α-cristobalite SiO2(101) with 2.4 OSiMe3 and 2.4 OH per nm², O atom (in a molecule with no bond to the surface; bonded to H and C; donating an H bond to O) of intact adsorbed HCOOH, coverage 0.61 per nm² by r2SCAN on r2SCAN+rVV10 geometries (remark: one of several forms of this termination; at best metastable, as a reacted form is lower) -> Bader atomic charge q(O) in the electronic ground state -1.24 e, Bader atomic charge q(O) in the core-hole final state, hole charge counted -0.74 e, change in adsorbate Bader electron population from the ground state to the core-hole state (overestimates electron transfer) 0.12